Computed values

BaMgIn2Ga in I-4m2 by r2SCAN meta-GGA => reflectivity (450 nm) 58 %, reflectivity (550 nm) 59 %, reflectivity (633 nm) 61 %, reflectivity (650 nm) 60 %
FeIn2AlO6 in R3 by r2SCAN+U => effective mass of conduction electrons within the a–b plane 8.9 m_e, effective mass of electrons along the crystallographic c axis 29 m_e
HfCu6Si2 in P4/mmm by r2SCAN meta-GGA => enthalpy of formation -0.2 eV atom⁻¹
SrLaMg in I4mm, #107 by r2SCAN meta-GGA => Bader volume averaged over Sr sites 28.1 Å^3, Bader volume averaged over La sites 47.2 Å^3, Bader volume averaged over Mg sites 40.3 Å^3
AuSn₂Sb₂ in Pbam, #55 by r2SCAN+rVV10 => spectral width of the hyperbolic regime 0.00 eV, average interband ε₂ between 800 and 2500 nm 65
FeNiP₄ in P2/m, #10 by r2SCAN meta-GGA => DOS(EF) 0.14 per eV per atom
Ir₂AlB₂ in I4/mmm, #139 by r2SCAN meta-GGA => occupation n_5d per Ir atom 7.9, DOS-weighted average of E − EF over occupied Ir 5d states -4.53 eV, occupation n_3p per Al atom 2.2, DOS-weighted average of E − EF over occupied Al 3p states -5.16 eV, occupation n_2p per B atom 2.3, DOS-weighted average of E − EF over occupied B 2p states -6.04 eV
ScMg2Ir2 in Cmmm by r2SCAN meta-GGA => plasma frequency ωp 5.07 eV, root mean square (RMS) electron velocity on the Fermi surface 7.71 ×10⁵ m/s, resistivity–mean free path product (ρλ) 15.9 ×10⁻¹⁶ Ω m², smallest principal plasma frequency 4.46 eV, largest principal plasma frequency 6.11 eV, ρ × λ (best axis) 11.8 ×10⁻¹⁶ Ω m²